ScIrCoSn (F-43m) by PBEsol => B$_{0}$ 175 GPa
SrCaAu4Al2 (C2/m) by LDA (remark: doubtful: it includes the strain energy of another functional's geometry) => CaAu$_{2}$Al–SrAu$_{2}$Al mixing energy (P63/mmc endmembers as reference) 22.62 meV/atom
Ga$_{2}$V$_{6}$C (No. 139) by SG4 (remark: doubtful: it includes the strain energy of another functional's geometry) => E$_{f}$ -0.33 eV per atom
ZnSc$_{3}$O (No. 221), neutral O-site vacancy, 40-atom cell by PBEsol => D(E) averaged from about 0.4 eV below to about 0.4 eV above E$_{F}$ 0.582 states/eV per atom
Hg2Zn3S2Te3 (Imm2), (100) surface, 8.4 Å film by SevenNet-0 (machine-learned potential) => E$_{surf}$ 0.12 J m⁻²
CdNa$_{2}$Br$_{4}$ (No. 65) by PBEsol => cell volume per atom 29.0 A^3/atom
PbZrSr$_{2}$O$_{6}$ (No. 14) by HSE06 => calculated width of the largest electronic gap close to E$_{F}$ 3.911 eV, calculated energy separation between the highest filled and lowest empty states 3.911 eV
CuAl2-type NiTa$_{2}$(100) surface, 6.2 Å film by r2SCAN => D(E) averaged from about 0.2 eV below to about 0.2 eV above E$_{F}$ 1.018 states/eV per atom
ScPdAuCu (I-4m2), Ag substituting for Pd, 1 in 8 by HSE06 => substitution energy 1.45 eV
Al$_{5}$Ni$_{2}$Rh$_{2}$Ir (No. 160) by r2SCAN => cell volume per atom 12.8 A^3/atom
CuZrSiP (No. 129), Zn incorporated on the Cu sublattice, 1 in 8 by r2SCAN => D(E) averaged from about 0.4 eV below to about 0.4 eV above E$_{F}$ 0.205 states/eV per atom
Zn$_{2}$AuZr (No. 225) by HSE06 => calculated band-gap energy 0.00 eV
Bi$_{3}$Mg$_{3}$Ga$_{2}$ (No. 69) by BEEF-vdW => B$_{0}$ 38 GPa
Nb2CSSe (P3m1), Si substituting for C, 1 in 7 by optB88-vdW => D(E) averaged from about 0.4 eV below to about 0.4 eV above E$_{F}$ 0.302 states/eV per atom
L10 PtCo, Cd incorporated on the Co sublattice, 1 in 16 by r2SCAN (remark: doubtful: it includes the strain energy of another functional's geometry) => substitution energy 0.28 eV
SnRh$_{2}$BaAs (No. 107), Zn incorporated on the As sublattice, 1 in 5 by HSE06 => D(E) averaged from about 0.4 eV below to about 0.4 eV above E$_{F}$ 0.294 states/eV per atom
SnPd$_{4}$Sc$_{2}$Mg(11-20) surface (No. 166), 6.8 Å film by r2SCAN => vacuum work function 4.09 eV
V$_{2}$ZrN (No. 129) by PET-OMat-S (machine-learned potential) => cell volume per atom 13.2 A^3/atom
Mo3N2 (R-3m), (10-11) surface, 9.8 Å film by PBEsol => vacuum work function 4.57 eV
NiHfP (No. 62), Y incorporated on the Hf sublattice, 1 in 8 by r2SCAN => unit cell dimension a 6.326 angstrom, lattice constant b 3.712 angstrom, length of lattice vector c 7.140 angstrom, average nearest-neighbor distance at the 11-coordinate dopant site 2.826 angstrom, atomic volume change ΔΩ/Ω$_{0}$ 2.030 %
Al$_{5}$CuRh$_{4}$(110) surface (No. 123), 8.4 Å film by HSE06 => calculated band-gap energy 0.00 eV
In2AlPSbAs (Pm) by r2SCAN+rVV10 (remark: doubtful: it includes the strain energy of another functional's geometry) => E$_{f}$ -0.33 eV per atom
ScTi3 (Cmcm), (001) surface, 9.3 Å film by r2SCAN+rVV10 (remark: doubtful: it includes the strain energy of another functional's geometry) => E$_{surf}$ 1.98 J m⁻²
BiSr$_{4}$Br$_{5}$ (No. 12) by HSE06 => cell volume per atom 40.0 A^3/atom
Zr$_{5}$Ge$_{3}$ (No. 193), Si incorporated on the Ge sublattice, 1 in 12 by optB88-vdW (remark: doubtful: it includes the strain energy of another functional's geometry) => substitution energy -0.10 eV
Ni2InBi (P-6m2), Sn substituting for Bi (site 1 of 2), 1 in 9 by SevenNet-l3i5 (machine-learned potential) => substitution energy -0.84 eV
WTa$_{4}$C$_{2}$N$_{3}$ (No. 8), neutral Ta-site vacancy (next to 4 C and 2 N), 30-atom cell by r2SCAN+SOC => D(E) averaged from about 0.4 eV below to about 0.4 eV above E$_{F}$ 0.315 states/eV per atom
Y$_{2}$CI$_{2}$ (No. 164), neutral Y-site vacancy, 45-atom cell, from the pure elements by HSE06+D3(BJ) (remark: doubtful: it includes the strain energy of another functional's geometry) => formation energy 7.26 eV
Ni$_{6}$Pd (No. 166), Co incorporated on the Ni sublattice (site 2 of 3), 4.17% Co by PBEsol => unit cell dimension a 2.521 angstrom, length of lattice vector c 42.47 angstrom, average nearest-neighbor distance at the 12-coordinate dopant site 2.477 angstrom, atomic volume change ΔΩ/Ω$_{0}$ 0.055 %
Pb$_{5}$Co$_{2}$Gd$_{2}$Si (No. 38) by PBEsol => average distance between each Pb atom and its closest neighbour 2.493 angstrom
NiTiGeSi(100) surface (No. 31), 5.8 Å film by r2SCAN => vacuum work function 4.49 eV
Pb$_{4}$S$_{3}$Se (No. 10), neutral Se-site vacancy, 32-atom cell, from the pure elements by rev-vdW-DF2 (remark: doubtful: it includes the strain energy of another functional's geometry) => formation energy 2.09 eV